CoCuSn4 (space group P4/mmm), (101) surface, 14.4 Å film; HSE12s; calculated electronic band gap: 0.00 eV
Nb2FeGa3 (space group P63/mmc); HISS; calculated electronic band gap: 0.00 eV
Hf2Nb2Se3STe4 (space group P1, no. 1); HSE06+D3(BJ); calculated electronic band gap: 0.00 eV
Ti2V2C3 (space group C2/m, no. 12); HSE; calculated electronic band gap: 0.00 eV
Zn8S3O2SeTe2 (space group Pmm2, no. 25); LAK; calculated electronic band gap: 0.00 eV
Nb3VB4 (space group Cm); r2SCAN-L; calculated electronic band gap: 0.00 eV
CaB2C2 (space group I4/mcm); evGW0@r2SCAN; calculated electronic band gap: 1.15 eV
Nb2Mo3Si10 (001) surface (space group Fmmm, no. 69), 11.4 Å thin film; r²SCAN; calculated electronic band gap: 0.00 eV
Mg4Cd5HgTe10 (space group C222, no. 21); HSE; calculated electronic band gap: 1.91 eV
Ca3PCl3 (space group Pm-3m); r²SCAN; calculated electronic band gap: 2.17 eV
Rb2YScS4 (space group P-3m1), (11-20) surface, 3.9 Å film; r²SCAN; calculated electronic band gap: 3.25 eV
RbAuBr4 (001) surface (space group P21/c, no. 14), 8.7 Å thin film; mBEEF; calculated electronic band gap: 2.00 eV
WPt5 (100) surface (space group Cmmm, no. 65), 7.8 Å thin film; r2SCAN+SOC; calculated electronic band gap: 0.00 eV
CaIrGaSn (010) surface (space group Cmc21, no. 36), 10.5 Å thin film; HSE; calculated electronic band gap: 0.00 eV
YIn6, (100) film, about 10 Å thick, with Zn for the outermost In; HSE; calculated electronic band gap: 0.00 eV
Mo4BSi (space group P4/mcc), (101) surface, 5.5 Å film; HSE; calculated electronic band gap: 0.00 eV